In-Ga-Zn oxide (amorphous, 1:3:6 metal atomic ratio), Zn atom (bonded to 5 O at 1.95 to 2.36 Å), undefected host, quenched structure no. 2 | LAK on r²SCAN geometries (remark: such values missed their lab check; a learned potential made the glass) | zinc-67 quadrupolar coupling C_Q: 18.9 MHz
In-Ga-Zn oxide (amorphous, 1:3:2 metal atomic ratio), Zn atom (bonded to 4 O; 2.94 Å from the defect) at an O vacancy holding two H (charge +2; as one H on metal and a hydroxyl; the missing O was bonded to 1 In, 1 Ga and 2 Zn; nearest metals Ga at 1.7 Å, Zn at 2.1 Å, Zn at 2.3 Å, In at 2.8 Å and Ga at 3.5 Å) | LAK on r²SCAN geometries (remark: such values missed their lab check; a learned potential made the glass) | zinc-67 quadrupolar coupling C_Q: 18.8 MHz
In-Ga-Zn oxide (amorphous, 5:1:3 metal atomic ratio), Zn atom (bonded to 5 O at 1.98 to 2.30 Å), undefected host, quenched structure no. 1 | r2SCAN (remark: such values missed their lab check; a learned potential made the glass) | zinc-67 quadrupolar coupling C_Q: 17.9 MHz | η_Q: 0.66
amorphous InGaZnO4 (cooled at 270 K/ps), Zn atom (bonded to 4 O; 2.70 Å from the defect) at an O vacancy holding two H (charge +2; as one H on metal and a hydroxyl; the missing O was bonded to 2 In and 1 Ga; nearest metals Ga at 1.8 Å, In at 2.4 Å, Zn at 2.9 Å, In at 3.0 Å and In at 3.7 Å) | HSE06 on r²SCAN geometries (remark: such values missed their lab check; a learned potential made the glass) | zinc-67 quadrupolar coupling C_Q: 25.0 MHz
amorphous In-Zn-O with In:Zn = 1:1, Zn atom (bonded to 4 O; 3.80 Å from the defect) at interstitial H (charge -1; as H on metal; nearest metals In at 1.7 Å, In at 1.9 Å, In at 2.7 Å, In at 2.8 Å and In at 3.4 Å) | HSE06 on r²SCAN geometries (remark: such values missed their lab check; a learned potential made the glass; usually not the lowest form at this charge; the sign means little, as η is near 1) | zinc-67 quadrupolar coupling C_Q: -27.8 MHz
In-Ga-Zn oxide (amorphous, 5:1:6 metal atomic ratio), Zn atom (bonded to 4 O; 3.78 Å from the defect) at an O vacancy holding one H (charge +1; as H on metal; the missing O was bonded to 2 In and 2 Zn; nearest metals Zn at 2.0 Å, In at 2.3 Å, Zn at 2.4 Å, In at 2.5 Å and Zn at 2.9 Å) | LAK on r²SCAN geometries (remark: such values missed their lab check; a learned potential made the glass) | zinc-67 quadrupolar coupling C_Q: -10.4 MHz
amorphous Ga-Zn oxide (Ga:Zn = 1:2), Zn atom (bonded to 4 O; 3.38 Å from the defect) at interstitial H (charge -1; as a hydroxyl; nearest metals Ga at 2.3 Å, Zn at 2.3 Å, Zn at 2.4 Å, Zn at 2.6 Å and Zn at 2.7 Å) | r2SCAN (remark: such values missed their lab check; a learned potential made the glass; metals trap two of the electrons, and in HSE06 such forms are almost never as stable as charge +1; includes a lasting rearrangement of the glass) | zinc-67 quadrupolar coupling C_Q: -19.9 MHz | η_Q: 0.35
In-Ga-Zn oxide (amorphous, 4:2:3 metal atomic ratio), Zn atom (bonded to 5 O; 3.88 Å from the defect) at an O vacancy (charge +2; the missing O was bonded to 1 In, 1 Ga and 2 Zn; nearest metals Zn at 2.3 Å, Zn at 2.3 Å, Ga at 2.9 Å, Ga at 3.2 Å and In at 3.7 Å) | LAK on r²SCAN geometries (remark: such values missed their lab check; a learned potential made the glass; includes a lasting rearrangement of the glass) | zinc-67 quadrupolar coupling C_Q: 7.2 MHz
amorphous In-Ga-Zn oxide (In:Ga:Zn = 1:1:2), Zn atom (bonded to 4 O; 2.48 Å from the defect) at interstitial H (charge -1; as a hydroxyl; nearest metals Zn at 2.4 Å, Zn at 2.4 Å, Zn at 2.5 Å, Ga at 2.8 Å and In at 3.0 Å) | r2SCAN (remark: such values missed their lab check; a learned potential made the glass; it may ionize in a larger cell; metals trap two of the electrons, and in HSE06 such forms are almost never as stable as charge +1) | zinc-67 quadrupolar coupling C_Q: 9.0 MHz | η_Q: 0.42
amorphous In-Zn-O with In:Zn = 1:3, Zn atom (bonded to 4 O; 3.08 Å from the defect) at an O vacancy holding one H (charge +1; as H on metal; the missing O was bonded to 3 In and 1 Zn; nearest metals Zn at 2.0 Å, In at 2.1 Å, In at 2.2 Å, In at 2.7 Å and Zn at 2.8 Å) | HSE06 on r²SCAN geometries (remark: such values missed their lab check; a learned potential made the glass; the sign means little, as η is near 1) | zinc-67 quadrupolar coupling C_Q: -14.7 MHz
In-Ga-Zn oxide (amorphous, 2:2:1 metal atomic ratio), Zn atom (bonded to 4 O; 2.93 Å from the defect) at interstitial H (charge +1; as a hydroxyl; nearest metals Ga at 2.3 Å, Zn at 2.5 Å, Zn at 2.9 Å, In at 3.0 Å and In at 3.1 Å) | LAK on r²SCAN geometries (remark: such values missed their lab check; a learned potential made the glass; the sign means little, as η is near 1) | zinc-67 quadrupolar coupling C_Q: 14.0 MHz
In-Ga-Zn oxide (amorphous, 1:1:4 metal atomic ratio), Zn atom (bonded to 4 O; 3.38 Å from the defect) at an O vacancy (charge 0; the missing O was bonded to 1 Ga and 2 Zn; nearest metals Ga at 1.5 Å, Zn at 1.7 Å, Zn at 1.7 Å, Zn at 3.4 Å and Zn at 3.4 Å) | r2SCAN (remark: such values missed their lab check; a learned potential made the glass; the sign means little, as η is near 1) | zinc-67 quadrupolar coupling C_Q: 15.7 MHz | η_Q: 0.92
In-Ga-Zn oxide (amorphous, 3:1:2 metal atomic ratio), Zn atom (bonded to 4 O at 1.97 to 2.07 Å), undefected host, quenched structure no. 4 | r2SCAN (remark: such values missed their lab check; a learned potential made the glass) | zinc-67 quadrupolar coupling C_Q: 27.7 MHz | η_Q: 0.33
In-Ga-Zn oxide (amorphous, 2:1:3 metal atomic ratio), Zn atom (bonded to 5 O; 2.57 Å from the defect) at interstitial H (charge -1; as a hydroxyl; nearest metals Zn at 2.5 Å, Zn at 2.5 Å, Zn at 2.6 Å, In at 2.7 Å and In at 2.7 Å) | HSE06 on r²SCAN geometries (remark: such values missed their lab check; a learned potential made the glass; metals trap two of the electrons, and in HSE06 such forms are almost never as stable as charge +1; includes a lasting rearrangement of the glass) | zinc-67 quadrupolar coupling C_Q: -29.7 MHz
amorphous In-Ga-Zn oxide (In:Ga:Zn = 4:1:1), Zn atom (bonded to 4 O and 1 H; to 4 O without the defect; 2.24 Å from the defect) at interstitial H (charge -1; as H on metal; nearest metals In at 1.8 Å, In at 2.1 Å, Zn at 2.2 Å, Zn at 2.8 Å and Ga at 3.0 Å) | LAK on r²SCAN geometries (remark: such values missed their lab check; a learned potential made the glass; the structure isn't a minimum in HSE06; usually not the lowest form at this charge; the sign means little, as η is near 1) | zinc-67 quadrupolar coupling C_Q: -26.1 MHz
amorphous In-Zn-O with In:Zn = 1:5, Zn atom (bonded to 4 O; 3.64 Å from the defect) at an O vacancy (charge +2; the missing O was bonded to 4 Zn; nearest metals Zn at 2.0 Å, Zn at 2.4 Å, Zn at 2.4 Å, Zn at 2.5 Å and Zn at 3.2 Å) | LAK on r²SCAN geometries (remark: such values missed their lab check; a learned potential made the glass; includes a lasting rearrangement of the glass) | zinc-67 quadrupolar coupling C_Q: 23.5 MHz
amorphous Ga-Zn-O with Ga:Zn = 1:1, Zn atom (bonded to 4 O at 1.84 to 2.18 Å), undefected host, quenched structure no. 1 | HSE06 on r²SCAN geometries (remark: such values missed their lab check; a learned potential made the glass) | zinc-67 quadrupolar coupling C_Q: 31.1 MHz
amorphous Ga-Zn-O with Ga:Zn = 1:5, Zn atom (bonded to 4 O; 3.52 Å from the defect) at interstitial H (charge +1; as a hydroxyl; nearest metals Ga at 2.3 Å, Zn at 2.6 Å, Ga at 2.7 Å, Zn at 2.9 Å and Zn at 3.1 Å) | r2SCAN (remark: such values missed their lab check; a learned potential made the glass) | zinc-67 quadrupolar coupling C_Q: 26.9 MHz | η_Q: 0.28